| crystal | space group | functional | remark | bulk modulus B [GPa] |
|---|---|---|---|---|
| BaCoS₂O₈ | C2/m | PET-OMat-S (machine-learned potential) | doubtful: the cell is unstable against strain in DFT | 52 |
| BaLaGa₂Ge₂ | P3̄m1 | PET-OMat-S (machine-learned potential) | - | 51 |
| TiTaW₂ | Pmmm | PBEsol | - | 235 |
| ordered In₀.₅Al₀.₅P₀.₃₇₅As₀.₆₂₅ | Cm | MACE-MPA-0 (machine-learned potential) | - | 70 |